With r²SCAN, we obtain for a V_Fe^0 center in Fe2MnRh9 [P4/mmm] (cell size N_atoms = 48) (remark: not the ground state) a density of states within about 0.4 eV of the Fermi energy of 1.149 states/eV per atom, a spin polarisation of the electronic states near the Fermi level of 11.10 % and a maximum site-projected spin moment of 3.884 μB. With r²SCAN, we obtain for Co5Ni6Pt2Rh3 [C2] a density of states within about 0.4 eV of the Fermi energy of 0.951 states/eV per atom, a spin polarisation of the electronic states near the Fermi level of -66.04 %, a maximum site-projected spin moment of 2.137 μB and an enthalpy of mixing ΔH_mix from the Pmm2 end members PtCo4Ni3 and PtRh4Ni3 of -11.93 meV atom⁻¹. Calculations on GeInNa [F-43m] with MS-PBEl yield a density of states within about 0.4 eV of the Fermi energy of 0.094 states/eV per atom. With rev-vdW-DF2, we obtain for a Bi_Si center (site 2 of 2) in C8MoSi7 [I-4m2] (substitution level 1/14) a density of states within about 0.4 eV of the Fermi energy of 0.315 states/eV per atom, a cell spin magnetic moment of 0.002 μB and a maximum site-projected spin moment of 0.001 μB. With GGA-PBEsol, we obtain for Al4AsGa12N13P2 [P3m1] (large pair separation) a density of states within about 0.4 eV of the Fermi energy of 0.042 states/eV per atom. Calculations on a Sb_Si center in Si2Ta2Ti [P4/mbm] (substitution level 1/12) with v2-sregTM yield a density of states within about 0.4 eV of the Fermi energy of 0.433 states/eV per atom. Calculations on a Fe_Co^0 center in Co4CuFeSe8 [I-4m2] (cell size N_atoms = 28) with HSE06 (remark: not the ground state) yield a density of states within about 0.4 eV of the Fermi energy of 0.210 states/eV per atom, a spin polarisation of the electronic states near the Fermi level of 21.68 %, a cell spin magnetic moment of 7.135 μB and a maximum site-projected spin moment of 3.349 μB. Calculations on Al6Ni5Pt [Cmmm] with r2SCAN+rVV10 yield a density of states within about 0.4 eV of the Fermi energy of 0.416 states/eV per atom. Calculations on Pt substituting for Ni (6-fold site) in Sr2CaNi7B2 [C2/m] (1 in 21) with GGA-PBEsol yield a density of states within about 0.4 eV of the Fermi energy of 0.371 states/eV per atom. Calculations on a V_Ga^0 center (site 2 of 2) in Ga3O2Sc9 [P-3m1] (cell size N_atoms = 28) with HSE06 yield a density of states within about 0.4 eV of the Fermi energy of 0.728 states/eV per atom. With GGA-PBEsol, we obtain for a Sr_Ca center (8-fold site) in Ca3Ir2Si4 [C2/m] (substitution level 1/9) a density of states within about 0.4 eV of the Fermi energy of 0.418 states/eV per atom. Calculations on a Ta_Nb^0 center in C5NbSi3Ta [P3m1] (cell size N_atoms = 40) with r²SCAN yield a density of states within about 0.4 eV of the Fermi energy of 0.299 states/eV per atom. With GGA-PBEsol, we obtain for an O_F center in ordered Hf0.5Ti0.5F3 [Fm-3m] (doped with 4.17% oxygen) a density of states within about 0.4 eV of the Fermi energy of 0.425 states/eV per atom, a spin polarisation of the electronic states near the Fermi level of 97.63 %, a cell spin magnetic moment of 7 μB and a maximum site-projected spin moment of 1.282 μB. Calculations on TiMo3S2Se6 [Cm] with rVV10 yield a density of states within about 0.4 eV of the Fermi energy of 0.366 states/eV per atom. With r²SCAN, we obtain for a V_Pd^0 center (11-fold site) in GaMgPd5 [P4/mmm] (cell size N_atoms = 28) a density of states within about 0.4 eV of the Fermi energy of 0.530 states/eV per atom. With r²SCAN, we obtain for a Mg_In center in Ag5In [R3m] (substitution level 1/4) (remark: doubtful) a density of states within about 0.4 eV of the Fermi energy of 0.261 states/eV per atom.